NbV2Ru (space group #225) was studied in r²SCAN, where its ε2 at 3 eV excluding the intraband (Drude) term equals 19 and its ε2 at 5 eV excluding the intraband (Drude) term equals 13.
Within r²SCAN, Ca4Ni3In16 (space group #123) is found to have a rigidity modulus of 28.9 GPa, a Young's modulus of 74.2 GPa, a Poisson ratio of 0.29, a D_calc of 6.81 g/cc, a hydrostatic bulk modulus of 57.5 GPa and a universal anisotropic index of 0.14.
ordered Ba0.8Sr0.2Br2 (space group #87) was studied in r2SCAN+rVV10, where its splitting of the top two valence bands equals 0.01 eV.
Within r²SCAN, TiTa2Cr (space group #123) is found to have an ε2 at 0.5 eV excluding the intraband (Drude) term of 54, an ε2 at 0.75 eV excluding the intraband (Drude) term of 31, an ε2 at 1 eV excluding the intraband (Drude) term of 22, an ε2 at 1.25 eV excluding the intraband (Drude) term of 23, an ε2 at 1.5 eV excluding the intraband (Drude) term of 20 and an ε2 at 2 eV excluding the intraband (Drude) term of 22.
C6H6AgNO2 (space group #14) was studied in r2SCAN+rVV10, where its dNN(C–H) equals 1.09 Å, its dNN(C–N) equals 1.16 Å, its dNN(C–O) equals 1.25 Å, its shortest C–C distance equals 1.40 Å and its dNN(Ag–N) equals 2.12 Å.
Gd2Si2O7 (space group Pnma) was studied in r²SCAN, where its incompressibility equals 116 GPa.
LiMn(CO3)(SO4) (space group #4) was studied in r2SCAN+U, where its E_above_hull equals 63 meV/atom and its D_calc equals 2.54 g/cc.
Within r²SCAN, Na6PuO6 (space group #148) is found to have an enthalpy of formation of -2.06 eV atom⁻¹.
Within r²SCAN, Ir4SiP (space group #123) is found to have an average interband ε₂ between 800 and 2500 nm of 17.
TiTaNi6 (space group P-6m2) was studied in r²SCAN, where its Ti 3d electron count per atom (filled states) equals 2.9, its occupied Ti 3d band center relative to the Fermi level equals -2.86 eV, its Ta 5d electron count per atom (filled states) equals 4.1, its occupied Ta 5d band center relative to the Fermi level equals -3.66 eV, its Ni 3d electron count per atom (filled states) equals 8.8 and its occupied Ni 3d band center relative to the Fermi level equals -2.44 eV.
Within r²SCAN, Na2TiSe3 (space group #12) is found to have a dNN(Ti–Se) of 2.57 Å and a dNN(Na–Se) of 2.82 Å.
Within r²SCAN, FeNi3Zn2 (space group #123) is found to have an ε2 at 3 eV excluding the intraband (Drude) term of 11 and an ε2 at 5 eV excluding the intraband (Drude) term of 7.8.
KTcF8 (space group #129) was studied in r²SCAN, where its electron mass parallel to the c-axis equals 3.3 mₑ.
Within r2SCAN+rVV10, Pb(H2SO4)(HSO4)2 (space group #2) is found to have a calculated direct gap Eg^dir of 5.86 eV and a calculated band gap with SOC of 5.10 eV.
LaCo2SbN (space group #63) was studied in r²SCAN, where its volume equals 16.3 Å³ per atom.
Within r2SCAN+rVV10, V3Te2Se4 (space group P3m1) is found to have a volume of 22.9 Å³ per atom.
Rb2PbHfTe4 (space group P2/m) was studied in r2SCAN+rVV10, where its Rb 4p electron count per atom (filled states) equals 6.0, its rubidium 4p band centre (filled states only, valence band top at zero) equals -11.81 eV, its Pb 6s electron count per atom (filled states) equals 1.9, its lead 6s band centre (filled states only, valence band top at zero) equals -7.40 eV, its Pb 6p electron count per atom (filled states) equals 1.8 and its Hf 5d electron count per atom (filled states) equals 2.6.
C11H15N3O3 (space group #2) was studied in r2SCAN+rVV10, where its dNN(H–O) equals 1.03 Å, its dNN(H–N) equals 1.05 Å, its dNN(C–H) equals 1.08 Å, its dNN(C–N) equals 1.16 Å, its dNN(C–O) equals 1.25 Å and its shortest C–C distance equals 1.39 Å.
Within r2SCAN+SOC, SrBi2PdO6 (space group #146) is found to have a valence-band spin splitting of 6 meV, a linear spin-splitting coefficient for holes of 0.06 eV Å, a conduction-band spin splitting of 53 meV and a conduction-band spin-splitting coefficient α of 0.37 eV Å.
Within r²SCAN, BiRuF6 (space group #148) is found to have a slope of Eg versus pressure of -29.2 meV/GPa, a calculated ∂Eg/∂(ln V) of 0.58 eV, a calculated change in the smallest direct energy gap per unit volumetric strain of 0.58 eV, a logarithmic volume derivative of the magnetic moment of 0.10 and a hydrostatic bulk modulus of 20.0 GPa.
L12 Pd3Pt was studied in r²SCAN, where its Pd-site Vzz equals -1.29 ×10²¹ V/m², its (Vxx − Vyy)/Vzz at the Pd site equals 0.00, its magnitude of the Pd quadrupole coupling constant equals 20.6 MHz, its highest Pd NQR frequency equals 6.18 MHz and its Pt-site Vzz equals 0.00 ×10²¹ V/m².
Within r²SCAN, Sc6IrGe2 (space group P-62m) is found to have a Ge-site Vzz of 2.84 ×10²¹ V/m², a (Vxx − Vyy)/Vzz at the Ge site of 0.00, a magnitude of the Ge quadrupole coupling constant of 13.5 MHz and a highest Ge NQR frequency of 2.24 MHz.
Zr4RuCu (space group #123) was studied in r²SCAN, where its enthalpy of formation equals -0.28 eV atom⁻¹.
C12H8I4N2O2Ru (space group #2) was studied in r2SCAN+rVV10, where its calculated E_gap equals 1.83 eV.